{"formula": "Li3IrH6", "sg": "Im-3m, no. 229", "case": "(1 0 0) face, another cut", "xc": "r²SCAN", "remark": "may be polar", "E_surf [J/m²]": 0.75}
{"formula": "Er3PdCu", "sg": "R3", "case": "(11-20) surface", "xc": "r²SCAN", "E_surf [J/m²]": 1.20}